Computed values

| Formula | Space group | Method | Result | measured |
|---|---|---|---|---|
| Ga3AlSe4 | P63mc, hexagonal | r2SCAN+rVV10 and r2SCAN | C11 103 GPa; C12 27.8 GPa; C13 9.9 GPa; C33 33.1 GPa; C44 8.9 GPa | - |
| MgCdTe2 | P3m1 | r2SCAN+rVV10 and r2SCAN | C11 58.6 GPa; C12 34.0 GPa; C13 27.7 GPa; C33 66.8 GPa; C44 10.7 GPa; C14 -0.1 GPa | - |
| Bi(HSeO3)(SeO3) | Cmc21, orthorhombic | r2SCAN+rVV10 and r2SCAN | C44 2.3 GPa; C55 0.9 GPa; C66 12.1 GPa | - |
| Ag2GeSiS4 | Pmn21, orthorhombic | r²SCAN | C44 6.6 GPa; C55 16.7 GPa; C66 10.1 GPa | - |
| Tm(HCO2)3 | R3m | r²SCAN | C11 166 GPa; C12 89.1 GPa; C13 58.9 GPa; C33 151 GPa; C44 40.0 GPa; C14 -7.6 GPa | - |
| Mg2CdS3 | Fdd2, orthorhombic | r²SCAN | C44 29.4 GPa; C55 29.5 GPa; C66 10.7 GPa | - |
| La3CuSiS7 | P63, hexagonal | r²SCAN | C11 116 GPa; C12 39.8 GPa; C13 46.1 GPa; C33 102 GPa; C44 34.9 GPa | - |
| AuAsOS | P21 | r²SCAN | C44 4.8 GPa; C55 7.7 GPa; C66 8.4 GPa; C15 2.6 GPa; C25 3.8 GPa; C35 9.9 GPa | - |
| aluminogermanate sodalite Na4Al3Ge3O12Cl | - | r²SCAN | C11 80.7 GPa; C12 44.3 GPa; C44 31.1 GPa | - |
| MgZn2WO6 | R3, rhombohedral | r²SCAN | C15 1.4 GPa | - |
| AgCuGa2Te2Se2 | C2, monoclinic | r2SCAN+rVV10 and r2SCAN | C11 92.7 GPa; C12 49.3 GPa; C13 31.5 GPa; C22 76.4 GPa; C23 50.5 GPa; C33 99.7 GPa | - |
| TeO2 (tellurium dioxide) | Ima2, orthorhombic | r²SCAN | C11 177 GPa; C12 2.8 GPa; C13 15.6 GPa; C22 84.8 GPa; C23 6.5 GPa; C33 42.3 GPa | - |
| GeV3O9 | Cc, monoclinic | r2SCAN+U and HSE06 | C11 86.6 GPa; C12 42.4 GPa; C13 15.6 GPa; C22 113 GPa; C23 39.3 GPa; C33 82.0 GPa | - |
| Cu3TeS3F | R3m, rhombohedral | r²SCAN | C11 108 GPa; C12 49.5 GPa; C13 45.8 GPa; C33 107 GPa; C44 13.0 GPa; C14 -6.8 GPa | - |
| TiS2 (titanium disulfide) | P63mc, hexagonal | r2SCAN+rVV10 and r2SCAN | C11 154 GPa; C12 32.2 GPa; C13 9.9 GPa; C33 39.8 GPa; C44 7.5 GPa | - |
| MgFeTi4O10 | Amm2, orthorhombic | r2SCAN+U and HSE06 | C44 52.5 GPa; C55 71.5 GPa; C66 74.5 GPa | - |
| CuZnV2O7 | C2 | r2SCAN and HSE06 | C46 -6.5 GPa | - |
| CsC4O3SF9 | P21, monoclinic | r2SCAN+rVV10 and r2SCAN | C44 6.3 GPa; C55 3.4 GPa; C66 11.5 GPa; C15 0.9 GPa; C25 -0.3 GPa; C35 -1.7 GPa | - |
| LiCdPO4 | Pna21, orthorhombic | r²SCAN | C44 28.7 GPa; C55 35.5 GPa; C66 38.0 GPa | - |
| Ba(OH)2·H2O | Pmc21, orthorhombic | r2SCAN+rVV10 and r2SCAN | C44 15.6 GPa; C55 21.3 GPa; C66 25.8 GPa | - |
| LiGaS2 | Pna21 | r²SCAN | C44 24.9 GPa; C55 19.3 GPa; C66 27.1 GPa | - |
| ZnTe | F-43m | r2SCAN+rVV10 and r2SCAN | C11 73.7 GPa; C12 41.6 GPa; C44 34.0 GPa | C11 = 71.34 GPa (cubic, single crystal, 298 K), C12 = 40.78 GPa (cubic, single crystal, 298 K), C44 = 31.2 GPa (cubic) |
| SmZrF7 | P21, monoclinic | r²SCAN | C44 23.6 GPa; C55 21.9 GPa; C66 76.2 GPa; C15 6.1 GPa; C25 10.8 GPa; C35 -7.7 GPa | - |
| MgHgTe2 | R3m, rhombohedral | r2SCAN+rVV10 and r2SCAN | C11 63.6 GPa; C12 33.1 GPa; C13 27.6 GPa; C33 62.4 GPa; C44 11.1 GPa; C14 -5.3 GPa | - |